First-principles data

At the MACE-MPA-0 (machine-learned potential) level, Pt2IrNiSi4 (No. 6) shows a bulk elastic modulus of 183 GPa.
At the PBEsol level, ordered HgS0.75Se0.25 (No. 156) shows a bulk elastic modulus of 57 GPa.
At the PBE level, tungsten carbide (WC) (No. 186) shows a bulk elastic modulus of 265 GPa. Experimentally, WC (α-WC, P-6m2) has a bulk modulus of 443 GPa.
At the PBE level, MgPdO2 (Pmna) shows a bulk elastic modulus of 133 GPa.
According to MACE-MPA-0 (machine-learned potential), NiCoSn2 (No. 191) has a bulk elastic modulus of 121 GPa.
At the PET-OMat-S (machine-learned potential) level, In2GaSb3 (No. 119) shows a bulk elastic modulus of 37 GPa.
At the MACE-MPA-0 (machine-learned potential) level, Ba2FeNbO6 (Fm-3m) shows a bulk elastic modulus of 145 GPa.
According to PBE, ordered Ta0.5Nb0.5Sb (No. 44) has a bulk elastic modulus of 130 GPa.
According to PET-OMat-S+D3(BJ) (machine-learned potential), ordered GaP0.5As0.5 (No. 31) (constrained to the In2PAs lattice) has a bulk elastic modulus of 19 GPa.
According to r2SCAN, isoferroplatinum (Pt3Fe) (remark: not the ground state) has a bulk elastic modulus of 247 GPa.
At the r2SCAN level, lanthanum monosulfide (LaS) (No. 225) (constrained to the LaSe lattice) shows a bulk elastic modulus of 48 GPa. When unstrained LaS (fcc, Fm-3m) is measured, the bulk modulus is 83 GPa.
At the RPBE level, NiAg2In (No. 156) shows a bulk elastic modulus of 79 GPa.
At the SevenNet-l3i5 (machine-learned potential) level, Ta6AuAg (No. 200) shows a bulk elastic modulus of 191 GPa.
At the MACE-MPA-0 (machine-learned potential) level, ordered Hf0.25Zr0.75O2 (No. 71) shows a bulk elastic modulus of 199 GPa.
According to PBE, NBT (NaBiTi2O6) (No. 99) has a bulk elastic modulus of 62 GPa.
According to PBE, ordered In0.25Ga0.5Al0.25Sb (No. 8) has a bulk elastic modulus of 43 GPa.
According to SevenNet-l3i5 (machine-learned potential), Hg2CdSeTe2 (No. 119) has a bulk elastic modulus of 37 GPa.
At the MACE-MPA-0 (machine-learned potential) level, In2GaAlSe6 (P-6m2) shows a bulk elastic modulus of 58 GPa.
At the r2SCAN+rVV10 level, titanium arsenide (TiAs) (No. 225) shows a bulk elastic modulus of 128 GPa.
At the PET-OMat-S (machine-learned potential) level, SrNbO3 (No. 221) (constrained to the SrFeO3 lattice) shows a bulk elastic modulus of 314 GPa.
At the r2SCAN level, HfAs (No. 225) shows a bulk elastic modulus of 137 GPa.
At the PBEsol level, GaAlNSb (No. 25) shows a bulk elastic modulus of 76 GPa.
According to LDA, ordered Ba0.5Sr0.5WO4 (No. 82) has a bulk elastic modulus of 78 GPa.
At the PBEsol level, ordered GaP0.25As0.5Sb0.25 (No. 121) shows a bulk elastic modulus of 68 GPa.
At the PBEsol level, γ′-TiNi3 shows a bulk elastic modulus of 218 GPa.
At the PBEsol level, half-Heusler LuNiBi (F-43m) shows a bulk elastic modulus of 96 GPa.
At the GFN1-xTB (tight binding) level, ordered AlP0.8Sb0.2 (No. 82) shows a bulk elastic modulus of 68 GPa.
At the MACE-MPA-0 (machine-learned potential) level, MgCdZn2O4 (Cm) shows a bulk elastic modulus of 107 GPa.
According to MACE-MPA-0 (machine-learned potential), BiRuO3 (No. 161) has a bulk elastic modulus of 123 GPa.
According to MACE-MPA-0 (machine-learned potential), ordered Cd0.25Zn0.75O (No. 8) has a bulk elastic modulus of 113 GPa.
At the RPBE level, Zn2SSe (P-4m2) shows a bulk elastic modulus of 59 GPa.
At the PBE level, InGaNSb (Pmm2) shows a bulk elastic modulus of 63 GPa.